DFT results

At the PET-OMat-S (machine-learned potential) level, a 2D sheet of SnGeSe2S2 shows an energy of mixing from SnGeSe4 and SnGeS4 as such sheets of -1.457 meV/atom. According to DFT (PBE), a thin (100)-oriented layer of ZrO2 (around 9 Å in thickness) has a lattice constant a of 3.611 Å, a lattice constant b of 5.266 Å, a mean distance to the nearest neighbour of 2.059 Å and a height between the outermost atoms of 7.372 Å. At the DFT (PBEsol) level, iron-site tin (SnFe) in B2 CoFe [Pm-3m] (1/16 substitution) shows a lattice constant a of 2.818 Å, a mean distance from the doped site to its 8 nearest neighbours of 2.528 Å and a change in volume per atom of 2.103 %. At the DFT-LDA level, a 2D sheet of In4Te2SeS [Pm] (1 layer thick) shows an electron affinity of 4.6 eV.